An isolated sheet of 1T-SnSSe (3 layers) was studied in DFT (LDA) (remark: doubtful), where its IP equals 5.91 eV.